Formula & Space group & Theory & Excess of the least direct gap over the band gap by DD-r2SCANH [eV] \\
\hline
NaCaAs & Pnma, #62 & DD-r2SCANH with spin-orbit coupling & 0.00 \\
Cs2PbI2Cl2 & I4/mmm, #139 & DD-r2SCANH with spin-orbit coupling & 0.00 \\
K2AuSb & Cmcm & DD-r2SCANH with spin-orbit coupling & 0.11 \\
NaLaRuH6 & F-43m & DD-r2SCANH with spin-orbit coupling & 0.18 \\
CaGeO3 wollastonite & P-1, #2 & DD-r2SCANH with spin-orbit coupling & 0.13 \\
rock-salt CsF & - & DD-r2SCANH with spin-orbit coupling & 0.05 \\
CsHTe·H2O & P1, #1 & DD-r2SCANH with spin-orbit coupling & 0.02 \\
Sr(SCN)2 & C2/c, #15 & DD-r2SCANH with spin-orbit coupling & 0.08 \\
TlBaI3 & Cmcm & DD-r2SCANH with spin-orbit coupling & 0.17 \\
Si17N21 & C2/m, #12 & DD-r2SCANH & 0.73 \\
TlC2O2 & C2/m, #12 & DD-r2SCANH with spin-orbit coupling & 0.08 \\
Ca6N3H2I & P-3m1, #164 & DD-r2SCANH with spin-orbit coupling & 0.58 \\